Calculated properties

compound & symmetry & system & method & result \\
\hline
Rb4RuO4 & C2/m & - & PBEsol & formation energy -1.26 eV per atom \\
rhombohedral H$_{12}$O$_{9}$TeZn & No. 146 & pressure: 3 GPa & PBEsol+U & mean electron effective mass 1.63 electron masses \\